At the DFT (r2SCAN) level, LiBaCoH6 [F-43m, #216] shows a volume of 11.5 Å³ per atom.